Formula	Space group	Case	Functional	Remark	Result	experimental value
TaVSe5	I4mm	same cell size and shape as TaNbSe5	PBEsol	-	density of states within about 0.2 eV of the Fermi energy 0.604 states/eV per atom; spin polarisation of the electronic states near the Fermi level 37.18 %; max. atomic spin moment m_s 0.897 μ_B	-
ordered CdSe0.75S0.25	Pm-3m	(001) plane strained biaxially by +1%	rSCAN	doubtful	density of states within about 0.2 eV of the Fermi energy 0.043 states/eV per atom	-
FeCoNiPt	P4/mmm	same cell size and shape as FePdNiPt	PBEsol	-	density of states within about 0.2 eV of the Fermi energy 0.908 states/eV per atom; spin polarisation of the electronic states near the Fermi level -62.59 %; max. atomic spin moment m_s 2.948 μ_B	-
WC-type WN	-	-	PBE	-	density of states within about 0.2 eV of the Fermi energy 0.520 states/eV per atom; average electron speed at the Fermi level 6.981 10⁵ m/s; Voigt–Reuss–Hill shear modulus 165.2 GPa; VRH-averaged elastic modulus E 432.3 GPa; single-crystal elastic constant C11 646.1 GPa; single-crystal elastic constant C12 187.5 GPa	WN (phase not stated): Young's modulus 390 GPa (single crystal)